{"formula": "H2S adsorbed on hydroxylated α-Al2O3(0001) with 15.3 × 10¹⁴ bridging OH per cm²", "case": "adsorbed as the whole molecule, 0.73 per square nanometre", "xc": "r²SCAN+rVV10", "deformation energy of the surface [eV]": 0.03, "deformation energy of the adsorbate [eV]": 0.02, "interaction energy of the deformed adsorbate and surface [eV]": -0.49, "nonlocal dispersion term of the adsorption energy [eV]": -0.13, "zero-point energy change on adsorption [eV]": 0.06, "highest harmonic wavenumber of the adsorbate [cm-1]": 2693}
{"formula": "iPrOH adsorbed on bare Ti(0001)", "case": "adsorbed as the whole molecule, 0.84 per square nanometre", "xc": "r²SCAN+rVV10", "remark": "the slab's magnetism is unchecked; the slab's magnetism is probably much exaggerated; at best metastable, as a reacted form is lower in r2SCAN+rVV10", "deformation energy of the surface [eV]": 0.15, "deformation energy of the adsorbate [eV]": 0.09, "interaction energy of the deformed adsorbate and surface [eV]": -1.27, "nonlocal dispersion term of the adsorption energy [eV]": -0.31}
{"formula": "SiMe3(OMe) adsorbed on amorphous SiO2 with 4.1 OH per nm²", "case": "adsorbed as the whole molecule, 0.69 per square nanometre", "xc": "r²SCAN+rVV10", "remark": "one small patch, and a learned potential made the glass; the surface is metastable, as it has a lower form", "deformation energy of the surface [eV]": 0.10, "deformation energy of the adsorbate [eV]": 0.06, "interaction energy of the deformed adsorbate and surface [eV]": -1.20, "nonlocal dispersion term of the adsorption energy [eV]": -0.45}
{"formula": "hexafluoroacetylacetone (enol) adsorbed on bare RuO2(110)", "case": "coverage 0.85 per nm², intact", "xc": "r²SCAN+rVV10", "remark": "the slab's magnetism is unchecked; the slab's magnetism is probably much exaggerated; at best metastable, as a reacted form is lower in r2SCAN+rVV10", "deformation energy of the surface [eV]": 0.63, "deformation energy of the adsorbate [eV]": 3.10, "interaction energy of the deformed adsorbate and surface [eV]": -6.17, "nonlocal dispersion term of the adsorption energy [eV]": -0.80}